First-principles data

Within DD-r2SCAN, Ni incorporated on the Si sublattice (Ni_Si) in 4H-SiC (h configuration on the Si sublattice, M(q = 0) = 2 μ_B, M(q = -1) = 3 μ_B) (remark: such values missed their lab check) is found to have an emission width at 0 K (electron capture at charge 0) of 0.36 eV and an emission width at 0 K (hole capture at charge -1) of 0.34 eV.